compound; space group; case; theory; result
Ge3S4Te2; P3m1, no. 156; -; LDA; density of electronic states g(E) within roughly 0.2 eV on either side of the Fermi level 0.437 states/eV per atom
In2CO; R-3m; -; LDA; density of electronic states g(E) within roughly 0.2 eV on either side of the Fermi level 0.139 states/eV per atom
L21 Co2MnTi; -; lattice fixed to that of MnCo2Sn; PBEsol+SOC; "density of electronic states g(E) within roughly 0.2 eV on either side of the Fermi level 0.512 states/eV per atom; highest spin magnetic moment among all atomic sites 3.195 μ_B; largest magnitude of the atomic orbital moment μ_L 0.048 μ_B"
ordered PbGe0.5Si3.5; R3m, no. 160; -; GGA-PBEsol; density of electronic states g(E) within roughly 0.2 eV on either side of the Fermi level 0.133 states/eV per atom
GaIr2SiSr2; P4mm, no. 99; -; WC; density of electronic states g(E) within roughly 0.2 eV on either side of the Fermi level 0.515 states/eV per atom
W3C2; R-3c; -; HSE; density of electronic states g(E) within roughly 0.2 eV on either side of the Fermi level 0.483 states/eV per atom
CaLaIrCu; P3m1; -; HSE03+SOC; "density of electronic states g(E) within roughly 0.2 eV on either side of the Fermi level 0.568 states/eV per atom; mean carrier speed at the Fermi energy 4.219 10⁵ m/s"
InB3Sb4; R3m; at 10 GPa; LDA; density of electronic states g(E) within roughly 0.2 eV on either side of the Fermi level 0.270 states/eV per atom
RhRu; P4/nmm, no. 129; -; MGGAC; "density of electronic states g(E) within roughly 0.2 eV on either side of the Fermi level 1.025 states/eV per atom; mean carrier speed at the Fermi energy 5.742 10⁵ m/s"
In4N3As; Pmm2; -; GGA-PBEsol; density of electronic states g(E) within roughly 0.2 eV on either side of the Fermi level 0.111 states/eV per atom
CN2VW2; C2, no. 5; at a pressure of 15 GPa; vdW-DF-C09; density of electronic states g(E) within roughly 0.2 eV on either side of the Fermi level 0.331 states/eV per atom
GaV3; Pm-3n, no. 223; lattice fixed to that of Nb3Ga; HISS; "density of electronic states g(E) within roughly 0.2 eV on either side of the Fermi level 0.283 states/eV per atom; spin polarization P close to the Fermi level 28.16 %; highest spin magnetic moment among all atomic sites 1.857 μ_B"
AuPdSi2Sr; I-4m2, no. 119; uniaxial strain ε = -2.4% along [110]; HSE; density of electronic states g(E) within roughly 0.2 eV on either side of the Fermi level 0.341 states/eV per atom
GeMn2Pt; P4/mmm, no. 123; uniaxial strain ε = -3.6% along [100]; GGA-PBEsol; "density of electronic states g(E) within roughly 0.2 eV on either side of the Fermi level 0.741 states/eV per atom; mean carrier speed at the Fermi energy 2.726 10⁵ m/s; spin polarization P close to the Fermi level -9.53 %; highest spin magnetic moment among all atomic sites 2.609 μ_B; strain energy per atom 7.633 meV atom⁻¹; stress along the uniaxial loading direction (positive for tension) -5.118 GPa"
Ga2NSb; Pmc2_1, no. 26; uniaxial strain ε = -1.2% along [100]; r²SCAN+SOC; density of electronic states g(E) within roughly 0.2 eV on either side of the Fermi level 0.178 states/eV per atom
Au3BiInSn; R3, no. 146; -; r²SCAN+SOC; density of electronic states g(E) within roughly 0.2 eV on either side of the Fermi level 0.363 states/eV per atom